Computed values

With AM05, we obtain for MgSnPbAs2 in Cm a N(E) within ~0.4 eV of EF of 0.275 states/eV per atom. Calculations on Ga4NP2Bi in R3m with LDA (remark: doubtful: it includes the strain energy of another functional's geometry) yield an E_form of -0.08 eV per atom. Calculations on the cadmium mercury selenide Cd3Hg2Se5 in R3m ((10-10) biaxial strain, ε = +1%) with PBEsol (remark: without LO-TO splitting) yield a maximum zone-center phonon frequency (no LO-TO splitting) of 186 1/cm. With HSE06, we obtain for LiZnAs in Cmc21 an average volume per atom of 16.8 Å3/atom. Calculations on the tin silicide SnSi7 in I-42m ((001) biaxial strain, ε = -1%) with MACE-MPA-0 (machine-learned potential) yield a strain energy per atom of 1.660 meV atom⁻¹ and a mean biaxial stress (tension positive) of -1.192 GPa. With r²SCAN, we obtain for CdIn4Sb4S in R3m an E_form of -0.32 eV per atom. With TM, we obtain for the yttrium chromium fluoride YCrF6 in R-3 a maximum atom-resolved spin moment of 2.784 μB. With v2-sregTM, we obtain for CSi2Ge3 in Imm2 a N(E) within ~0.2 eV of EF of 0.033 states/eV per atom. With WC, we obtain for LaBiGa2O6 in Imm2 (remark: doubtful: it includes the strain energy of another functional's geometry) an E_form of -2.14 eV per atom. With vdW-DF3-opt2, we obtain for VRhZn in P4/nmm (-3% biaxial strain in the (001) plane) a strain energy per atom of 18.66 meV atom⁻¹ and a mean biaxial stress (tension positive) of -7.167 GPa. Calculations on the lithium calcium iridium hydride LiCaIrH6 in F-43m with N12 yield a total (electronic + ionic) dielectric constant of 10.9. Calculations on Ca2PF in Pmmn ((001) biaxial strain, ε = +3%) with PBEsol yield an average volume per atom of 21.4 Å3/atom. Calculations on KMgBi in P4/nmm with PET-MAD-S 1.6 (machine-learned potential) yield an average volume per atom of 33.5 Å3/atom. Calculations on HfCoGe in P4/nmm with PBEsol (remark: without LO-TO splitting) yield a maximum zone-center phonon frequency (no LO-TO splitting) of 297 1/cm. With MS1, we obtain for the indium aluminum antimonide InAlSb2 in Pmm2 an average volume per atom of 32.3 Å3/atom. With HSE06, we obtain for the Y-Ni-Rh compound YNiRh in P-6m2 (in the YNiCu lattice) a total magnetic moment per atom of 0.02 μB/atom.